Simulation summary

| Compound | Symmetry | System | Theory | Remark | Result |
|---|---|---|---|---|---|
| Nb3Rh | Pm-3n | - | LDA | - | density of states within about 0.4 eV of the Fermi level 0.913 states/eV per atom |
| Ag2HgLa4Sn | Pmmm | Cd atom occupying an Ag lattice site (site 2 of 2), x_Cd = 12.5% | r²SCAN | - | density of states within about 0.4 eV of the Fermi level 0.907 states/eV per atom |
| Ta5Ru3 | P4/mmm | Nb substituting for Ta (site 3 of 3), 1 in 20 | HSE06 | doubtful: the cells may differ in a second way, such as a distortion that only some of them made, so their differences needn't come from the stated change | density of states within about 0.4 eV of the Fermi level 0.654 states/eV per atom |
| GaIrY | Pnma | - | HSE03 | - | density of states within about 0.4 eV of the Fermi level 0.518 states/eV per atom |
| Al7Pd2Y3 | R-3m | Ag atom occupying a Pd lattice site, 1 out of 8 | PBEsol | - | density of states within about 0.4 eV of the Fermi level 0.486 states/eV per atom |
| AgIrScZr | F-43m | - | r2SCAN+SOC | - | density of states within about 0.4 eV of the Fermi level 0.689 states/eV per atom |
| NbVP | P31m | neutral Nb-on-V antisite, 27-atom cell | HSE06 | - | density of states within about 0.4 eV of the Fermi level 0.426 states/eV per atom |
| CuIrNi6 | P4/mmm | Fe atom occupying a Ni lattice site (next to 4 Ir and 8 Ni), 1 out of 24 | BEEF-vdW | - | density of states within about 0.4 eV of the Fermi level 1.338 states/eV per atom; spin polarisation near the Fermi level -27.42 %; largest spin moment on one atom 2.548 μB |
| Ba2Co2SiGe | Imma | - | r²SCAN | doubtful: the cells may be in different spin or electronic states, so their differences needn't come from the stated change | density of states within about 0.4 eV of the Fermi level 0.665 states/eV per atom |
| S8Sn2TaZr | P2/m | In atom occupying a Sn lattice site (site 2 of 2), 1 out of 4 | rVV10 | doubtful: the average over energy may be far from the value at the Fermi level itself, and can even change the other way | density of states within about 0.4 eV of the Fermi level 0.380 states/eV per atom |
| C2N5Zr7 | P-1 | - | HISS | - | density of states within about 0.4 eV of the Fermi level 0.242 states/eV per atom |
| BaPt2Sb2 | C2/m | neutral Pt vacancy (next to 1 Pt and 4 Sb), 40-atom cell | OFR2 | - | density of states within about 0.4 eV of the Fermi level 0.494 states/eV per atom |
| Ba2Ga4In3Sn | P-4m2 | - | HSE06 | - | density of states within about 0.4 eV of the Fermi level 0.288 states/eV per atom |
| NbPt9Zn2 | P4/mmm | Li substituting for Zn, 1 in 4 | PBEsol | - | density of states within about 0.4 eV of the Fermi level 0.634 states/eV per atom |
| Bi2In5Te | Fmm2 | neutral Bi-on-Te antisite, cell size N_atoms = 32 | r2SCAN+D3(BJ) | - | density of states within about 0.4 eV of the Fermi level 0.403 states/eV per atom |
| Co3Ir2 | I4/mmm | Ni atom occupying an Ir lattice site, 1 out of 10 | PBEsol | - | density of states within about 0.4 eV of the Fermi level 1.237 states/eV per atom; spin polarisation near the Fermi level -26.35 %; net spin moment of the cell 23.63 μB; largest spin moment on one atom 1.734 μB |
| NbS | P3m1 | Ba atom occupying a Nb lattice site, 1 out of 18 | TASK | - | density of states within about 0.4 eV of the Fermi level 0.576 states/eV per atom |
| WC-type NbN | P-6m2 | Y substituting for Nb, 1 in 18 | PBEsol | - | density of states within about 0.4 eV of the Fermi level 0.264 states/eV per atom |
| ScRhCu4 | F-43m | neutral Rh-on-Cu antisite, 24-atom cell | r²SCAN | - | density of states within about 0.4 eV of the Fermi level 0.531 states/eV per atom |
| C2SSbZr4 | P-6m2 | neutral vacancy on the S sublattice, cell size N_atoms = 32 | PBEsol | - | density of states within about 0.4 eV of the Fermi level 0.412 states/eV per atom |
| Cl3Pu | P63/m | La atom occupying a Pu lattice site, 1 out of 6 | LDA+U | doubtful | density of states within about 0.4 eV of the Fermi level 0.229 states/eV per atom; spin polarisation near the Fermi level 100 % |
| ZrPd2P2 | P-3m1 | neutral P-on-Pd antisite, 30-atom cell | r²SCAN | - | density of states within about 0.4 eV of the Fermi level 0.462 states/eV per atom |
| IrLaSn | P31m | As atom occupying a Sn lattice site, 1 out of 9 | r2SCAN+SOC | - | density of states within about 0.4 eV of the Fermi level 0.506 states/eV per atom |
| Pt2Si2Zr | P4/nmm | - | PBEsol | - | density of states within about 0.4 eV of the Fermi level 0.435 states/eV per atom |